Calculations on CrPO4 (space group Imma) with r2SCAN+U+rVV10 yield a calculated energy gap of 2.96 eV. Calculations on potassium gold oxide (KAuO) (space group I4/mmm) with HSE06 yield a calculated smallest direct band-gap energy Eg,dir of 3.03 eV. Calculations on Cs2InSbCl6 (space group R-3) with r2SCAN yield a volume of 35.0 A^3/atom. Calculations on RbFeSe2 (space group C2/c) with r2SCAN+rVV10 yield a compression modulus of 20 GPa. Calculations on MnO (space group F-43m) with HSE06 yield a net magnetic moment μ of 0.00 Bohr magnetons per atom. Calculations on brownmillerite-type Sr2In2O5 with r2SCAN yield a volumetric mass density of 5.74 g/cm³, an energy relative to the most stable decomposition products of 47 meV atom⁻¹ and a cohesive energy Ec of 4.87 eV/atom. Calculations on chromium tungsten chloride (CrWCl6) (space group P312) with r2SCAN+U (remark: the magnetic order is undecided) yield a net magnetic moment μ of 0.75 Bohr magnetons per atom. Calculations on lithium manganese germanide (LiMn2Ge) (space group Fm-3m) with r2SCAN yield a volume of 14.0 A^3/atom. With r2SCAN+U+rVV10, we obtain for manganese bromide (MnBr2) (space group Pbcn) a volumetric mass density of 4.58 g/cm³ and an energy relative to the most stable decomposition products of 42 meV atom⁻¹. In the lab, MnBr2 (P-3m1) shows a density of 4.38 g/cm³ (given as specific gravity). With PBE, we obtain for intermetallic CrPd (space group Cmcm) a formation enthalpy of 0.09 eV/atom. With r2SCAN, we obtain for cobalt ruthenium arsenide (CoRuAs4) (space group P2/m) a volume of 16.1 A^3/atom. Calculations on LaGdI5Br (space group P1) with r2SCAN+rVV10 (remark: the magnetic order is undecided) yield a net magnetic moment μ of 0.88 Bohr magnetons per atom. Calculations on LiZnSb (space group F-43m) with r2SCAN yield a formation enthalpy of -0.45 eV/atom. Calculations on YOBr (space group P4/nmm) with DD-r2SCANH with spin-orbit coupling yield a DD-r²SCANH Eg(min. direct) − Eg(fundamental) of 0.00 eV. With r2SCAN+rVV10, we obtain for BeSe2O5 (space group C2/c) a formation enthalpy of -1.29 eV/atom. Calculations on intermetallic BaAu4Ga4 (space group I422) with r2SCAN yield a formation enthalpy of -0.46 eV/atom.